Calculated properties

[r²SCAN+rVV10] isolated slab with 6 metal-atom layers built from bulk P21/c HfO2 in the (100) orientation, bare (remark: not checked against measurements): mean nearest-neighbor cation–anion distance in cation layer 1 from the surface (two-face average) = 2.074 angstrom, mean nearest-neighbor cation–anion distance in cation layer 2 from the surface (two-face average) = 2.121 angstrom, mean nearest-neighbor cation–anion distance in cation layer 3 from the surface (two-face average) = 2.126 angstrom
[r²SCAN+rVV10] isolated slab of 16 cation layers cleaved from bulk rutile GeO2 (P42/mnm) along the (001) plane, bare (remark: not checked against measurements): mean nearest-neighbor cation–anion distance in cation layer 1 from the surface (two-face average) = 1.792 angstrom, mean nearest-neighbor cation–anion distance in cation layer 2 from the surface (two-face average) = 1.933 angstrom, mean nearest-neighbor cation–anion distance in cation layer 3 from the surface (two-face average) = 1.887 angstrom, mean nearest-neighbor cation–anion distance in cation layer 4 from the surface (two-face average) = 1.894 angstrom, mean nearest-neighbor cation–anion distance in cation layer 5 from the surface (two-face average) = 1.885 angstrom, mean nearest-neighbor cation–anion distance in cation layer 6 from the surface (two-face average) = 1.889 angstrom
[r²SCAN+rVV10] a free-standing (010) film of 6 cation layers cut from monoclinic (P21/c) ZrO2, with 2 HCl taken up on each face per 27 Å² cell (remark: not checked against measurements): mean nearest-neighbor cation–anion distance in cation layer 1 from the surface (two-face average) = 2.214 angstrom, mean nearest-neighbor cation–anion distance in cation layer 2 from the surface (two-face average) = 2.148 angstrom, mean nearest-neighbor cation–anion distance in cation layer 3 from the surface (two-face average) = 2.144 angstrom
[r²SCAN+rVV10] a free-standing (-101) film of 4 cation layers cut from monoclinic (P21/c) Hf0.5Zr0.5O2, Hf and Zr in alternate planes, bare (remark: not checked against measurements; the film left that phase as it relaxed, and what it became depends on the search): mean nearest-neighbor cation–anion distance in cation layer 1 from the surface (two-face average) = 2.051 angstrom, mean nearest-neighbor cation–anion distance in cation layer 2 from the surface (two-face average) = 2.162 angstrom
[r²SCAN+rVV10] unsupported (112) thin film of I41/amd anatase TiO2 with a thickness of 2 metal-atom layers, bare (remark: not checked against measurements; the film left that phase as it relaxed, and what it became depends on the search): mean nearest-neighbor cation–anion distance in cation layer 1 from the surface (two-face average) = 1.846 angstrom
[r²SCAN+rVV10] (11-20) slab in vacuum with 10 cation layers cleaved from bulk wurtzite ZnO (space group P6_3mc), with 1 H2O taken up on each face per 29 Å² cell (remark: not checked against measurements): mean nearest-neighbor cation–anion distance in cation layer 1 from the surface (two-face average) = 1.944 angstrom, mean nearest-neighbor cation–anion distance in cation layer 2 from the surface (two-face average) = 1.974 angstrom, mean nearest-neighbor cation–anion distance in cation layer 3 from the surface (two-face average) = 1.970 angstrom, mean nearest-neighbor cation–anion distance in cation layer 4 from the surface (two-face average) = 1.969 angstrom, mean nearest-neighbor cation–anion distance in cation layer 5 from the surface (two-face average) = 1.969 angstrom
[r²SCAN+rVV10] freestanding (110) film of cubic-phase CeO2 (fluorite, space group Fm-3m) with a thickness of 8 cation layers, with 2 × (O replaced by 2 F) on each face per 42 Å² cell (remark: not checked against measurements): mean nearest-neighbor cation–anion distance in cation layer 1 from the surface (two-face average) = 2.236 angstrom, mean nearest-neighbor cation–anion distance in cation layer 2 from the surface (two-face average) = 2.337 angstrom, mean nearest-neighbor cation–anion distance in cation layer 3 from the surface (two-face average) = 2.351 angstrom, mean nearest-neighbor cation–anion distance in cation layer 4 from the surface (two-face average) = 2.350 angstrom
[r²SCAN+rVV10] a free-standing (0001) film of 5 cation layers cut from α (corundum, R-3c) Ga2O3, indexed on a 5.0 × 5.0 × 13.4 Å cell, bare (remark: not checked against measurements): mean nearest-neighbor cation–anion distance in cation layer 1 from the surface (two-face average) = 1.891 angstrom, mean nearest-neighbor cation–anion distance in cation layer 2 from the surface (two-face average) = 1.988 angstrom, mean nearest-neighbor cation–anion distance in cation layer 3 from the surface (two-face average) = 1.992 angstrom